Simulation summary

1. α-Ga$_2$O$_3$, manganese atom occupying a gallium lattice site (Mn$_\text{Ga}$), orientation-averaged, defect charge +1, spin moment 3 μ$_B$, concentration 1·10²⁰ cm⁻³, neglecting scattering by free electrons and holes: PBEsol (partly with r2SCAN force constants) + T-matrix and Boltzmann transport (remark: the same calculation in r2SCAN missed its lab check on dopants that give free carriers; the defect's scattering is probably a little low; leaves out scattering by the defect's spin or reorientation) reduction of the lattice thermal conductivity at 300 K 3.7 %, added thermal resistivity at 300 K 2.5 m K/kW
2. reaction Ru(dmbd)(CO)3* → Ru(CO)3* + dmbd* on Ru(10-15) precovered with 1.2 dmbd per nm², 1.69 nm² cell, dmbd: 2,3-dimethylbutadiene: RPBE//rev-vdW-DF2 (remark: the clean surface was searched harder than the layer) energy of the transition state less that on the clean surface, both relative to the gas 0.91 eV
3. SiMe3(NHSiMe3) adsorbed on bare hexagonal La2O3(0001), undissociated, 0.83 molecules/nm²: rev-vdW-DF2//r2SCAN+rVV10 (remark: not checked against measurements) adsorption energy (negative if bound) -0.66 eV
4. PbZrO$_3$ (Pbam, no. 55), potassium atom occupying a zirconium lattice site (K$_\text{Zr}$): r2SCAN unpaired electrons (charge +3) 0.0, unpaired electrons (charge +1) 0.0, unpaired electrons (charge -3) 0.0